Simulation summary

1. α-cristobalite SiO2(101) surface with 4.9 single silanol groups per nm², band of the C-H stretch of CH bonded to two C and Mg (5 modes per cell) at the reacting site after the step O-SiMe3* + MgCp2 → O-Mg(C5H5)* + Si(C5H5)Me3 (earlier: SiMe3(NMe2) binds at O-H and loses NMe2 as HNMe2), cell covering 1.6 square nanometres: r2SCAN+rVV10 (remark: such values missed their lab check in r2SCAN+rVV10; the product may have lower forms) intensity-weighted mean harmonic frequency 3196 cm^-1, Morse estimate of the anharmonic vibrational wave number 3071 cm^-1, harmonic frequency of the deuterated isotopologue (D replacing H) 2364 cm^-1